1. galena (lead sulfide), point defect Au_i: DD-RSH-CAM + a hydrogenic model with r²SCAN's band mass (remark: a lower state may be missing; spin-orbit coupling matters here, and is left out; less sure for a partly filled d or f shell; this method missed its lab check) donor level (1+/0) above Ev 0.59 eV, donor level (1+/0) below Ec 0.00 eV